According to PET-MAD-S 1.6 (machine-learned potential), copper thiogallate [P3m1] has a frequency of the lowest Γ-point optical mode (negative values denote imaginary frequencies) of 67.08 1/cm. According to CHGNet 0.3.0 (machine-learned potential), Sc$_{4}$AlN$_{5}$ [I4/mmm] (at p = 10 GPa) has a frequency of the lowest Γ-point optical mode (negative values denote imaginary frequencies) of -135.0 1/cm. According to PBE+D3(BJ), BiAlO$_{3}$ [P4mm] has a frequency of the lowest Γ-point optical mode (negative values denote imaginary frequencies) of 38.12 1/cm, an ε$_{∞}$ (isotropic average) of 5.788, a direction-averaged n(0) of 2.406 and an optical anisotropy Δn (n$_{e}$ − n$_{o}$) of -0.342. At the PET-OMAD-S (machine-learned potential) level, MoW$_{2}$Se$_{9}$ [Cmmm] shows a frequency of the lowest Γ-point optical mode (negative values denote imaginary frequencies) of -103.5 1/cm. According to PBEsol, Ga$_{2}$AlAs$_{3}$ [Imm2] (+1.6% strain applied along the [010] axis) has a frequency of the lowest Γ-point optical mode (negative values denote imaginary frequencies) of 75.10 1/cm. At the SevenNet-0 (machine-learned potential) level, a sheet of Cd$_{2}$ZnCl$_{6}$ (in-plane strain: +2.4%, biaxial) shows a frequency of the lowest Γ-point optical mode (negative values denote imaginary frequencies) of 40.67 1/cm. At the PBEsol level, Li$_{2}$TaNbO$_{6}$ [Pmm2] shows a frequency of the lowest Γ-point optical mode (negative values denote imaginary frequencies) of 75.27 1/cm, an ε$_{∞}$ (isotropic average) of 4.692 and a direction-averaged n(0) of 2.166. At the PET-OMat-S (machine-learned potential) level, lithium aluminum ditelluride [R-3m] shows a frequency of the lowest Γ-point optical mode (negative values denote imaginary frequencies) of 58.14 1/cm. According to PET-MAD-S 1.6 (machine-learned potential), SnGe [P6$_{3}$mc] has a frequency of the lowest Γ-point optical mode (negative values denote imaginary frequencies) of 46.14 1/cm. According to PBE, ε-dititanium nitride (-3% strain applied along the [100] axis) has a frequency of the lowest Γ-point optical mode (negative values denote imaginary frequencies) of 95.43 1/cm. According to PET-OMat-S (machine-learned potential), WMoN2 [P63/mmc] has a frequency of the lowest Γ-point optical mode (negative values denote imaginary frequencies) of 76.58 1/cm. According to PET-OMAD-S (machine-learned potential), BaSrPd$_{4}$Bi$_{4}$ [C2/m] has a frequency of the lowest Γ-point optical mode (negative values denote imaginary frequencies) of 37.12 1/cm. According to PET-OMat-S (machine-learned potential), CdCo3O4 [P-4m2] (remark: not the ground state) has a frequency of the lowest Γ-point optical mode (negative values denote imaginary frequencies) of 65.91 1/cm. According to PET-OMat-S (machine-learned potential), HfRuN$_{2}$ [P-6m2] has a frequency of the lowest Γ-point optical mode (negative values denote imaginary frequencies) of -480.7 1/cm. At the PET-OMat-S (machine-learned potential) level, SrTiNi$_{2}$Sb$_{2}$ [R3m] shows a frequency of the lowest Γ-point optical mode (negative values denote imaginary frequencies) of 74.23 1/cm. At the PBE level, MgZnO$_{2}$ [P3m1] (-2% strain applied along the [0001] axis) shows a frequency of the lowest Γ-point optical mode (negative values denote imaginary frequencies) of 132.4 1/cm and an ε$_{∞}$ (isotropic average) of 3.770. At the SevenNet-0 (machine-learned potential) level, WAs2 [P6222] shows a frequency of the lowest Γ-point optical mode (negative values denote imaginary frequencies) of -138.3 1/cm. At the PBE+D3(BJ) level, Ba$_{2}$AgSb [Fm-3m] (under biaxial strain of -0.5% in the (110) plane) shows a frequency of the lowest Γ-point optical mode (negative values denote imaginary frequencies) of 60.77 1/cm. At the PBE level, BC$_{2}$N [Pmm2] (+3% strain applied along the [010] axis) shows a frequency of the lowest Γ-point optical mode (negative values denote imaginary frequencies) of 580.9 1/cm and an ε$_{∞}$ (isotropic average) of 5.979. According to r2SCAN, InAlAs2 [P-3m1] (on the lattice of GaAlAs2) (remark: doubtful) has a frequency of the lowest Γ-point optical mode (negative values denote imaginary frequencies) of 111.7 1/cm. According to Stillinger-Weber (force field), Cd$_{3}$HgTe$_{2}$Se$_{2}$ [Pm] has a frequency of the lowest Γ-point optical mode (negative values denote imaginary frequencies) of 49.08 1/cm. At the PBEsol level, ScInN$_{2}$ [P4/mmm] (-1% strain applied along the [110] axis) shows a frequency of the lowest Γ-point optical mode (negative values denote imaginary frequencies) of 147.1 1/cm. At the PBE level, barium metatitanate [Pm-3m] (cell parameters taken from PbTiO$_{3}$) shows a frequency of the lowest Γ-point optical mode (negative values denote imaginary frequencies) of -141.2 1/cm. At the PET-MAD-S 1.6 (machine-learned potential) level, Ta$_{5}$NbV$_{2}$C$_{8}$ [P2/m] shows a frequency of the lowest Γ-point optical mode (negative values denote imaginary frequencies) of 66.11 1/cm. At the r2SCAN level, NiSi3P4 [I-42m] (at 4 GPa) shows a frequency of the lowest Γ-point optical mode (negative values denote imaginary frequencies) of 143.3 1/cm. According to rVV10, L10 PdZn (+1.6% strain along the [001] axis, no transverse cell relaxation) has a frequency of the lowest Γ-point optical mode (negative values denote imaginary frequencies) of 152.3 1/cm. At the PET-OMat-S+D3(BJ) (machine-learned potential) level, hexagonal chromium disilicide (at p = 4.5 GPa) shows a frequency of the lowest Γ-point optical mode (negative values denote imaginary frequencies) of 219.8 1/cm. According to LDA, B1 lead monosulfide (+1.5% strain applied along the [001] axis) has a frequency of the lowest Γ-point optical mode (negative values denote imaginary frequencies) of 49.30 1/cm. At the LDA level, MoAsBr [R3m] (at p = 1 GPa) shows a frequency of the lowest Γ-point optical mode (negative values denote imaginary frequencies) of 150.3 1/cm. According to PBE, InGaAlP$_{3}$ [P3m1] (shear strain of +3% between the [0001] and [11-20] directions) has a frequency of the lowest Γ-point optical mode (negative values denote imaginary frequencies) of 58.92 1/cm. According to MACE-MPA-0+D3(BJ) (machine-learned potential), HfSi$_{2}$GeO$_{8}$ [P2/m] has a frequency of the lowest Γ-point optical mode (negative values denote imaginary frequencies) of 134.7 1/cm. According to EAM (force field), TiW$_{6}$ [Fmmm] has a frequency of the lowest Γ-point optical mode (negative values denote imaginary frequencies) of 44.39 1/cm.